formula & space group & system & theory & remark & result \\
\hline
W vacancy in freestanding monolayer 2H-WTe2 & - & - & dielectric-dependent range-separated hybrid r2SCAN & a charge is only barely stable & maximum stable defect charge q_max 1 e; minimum stable charge state -2 e \\
tetragonal PTO & P4mm & titanium-site carbon (C_Ti) & DD-RSH-CAM & a further charge may be stable & most positive thermodynamically stable charge state 2 e; lowest thermodynamically stable charge state -2 e \\
zinc-blende GaAs & F-43m & B on As's site & r2SCAN with HSE06 band edges & a further charge may be stable & most positive thermodynamically stable charge state 0.00 e; lowest thermodynamically stable charge state -2 e \\
3R-molybdenum disulphide & R3m & molybdenum-site zirconium (Zr_Mo) & HSE06 & a further charge may be stable & most positive thermodynamically stable charge state 0.00 e; lowest thermodynamically stable charge state -2 e \\
rutile titanium dioxide & - & aluminum in an interstitial position (Al_i) & r2SCAN with HSE06 band edges & a lower state may be missing; a further charge may be stable & most positive thermodynamically stable charge state 3 e; lowest thermodynamically stable charge state 1 e \\
2H-MoSe2 & P63/mmc & B on Se's site & DD-RSH-CAM & - & most positive thermodynamically stable charge state 0.00 e; lowest thermodynamically stable charge state -1 e \\
4H-SiC & P63mc & Y on Si's site, on the 2a site with 4 C neighbours at a mean 1.88 Å & DD-RSH-CAM & this method missed its lab check & most positive thermodynamically stable charge state 1 e; lowest thermodynamically stable charge state -1 e \\
alpha-aluminum oxide & R-3c & aluminum-site hafnium (Hf_Al) & r2SCAN with HSE06 band edges & this method missed its lab check & most positive thermodynamically stable charge state 1 e \\